[DD-PBE0 on HSE06 geometries] A-type lanthanum sesquioxide, defect pair of a N substitutional on O and a vacancy on the O sublattice, charge 0, spin 1/2, on the O site with 6 La at a mean 2.73 Å and the O site with 4 La at a mean 2.39 Å, about Cs symmetry, nucleus: La with 7 O at 2.35 to 2.75 Å, 3.82 Å from the atom with the most spin, mean of 2 alike (remark: the isotropic part lacks core polarization): isotropic ¹³⁹La hyperfine coupling a = 11.6 MHz, axial ¹³⁹La hyperfine coupling b (A∥ = a + 2b) = 0.18 MHz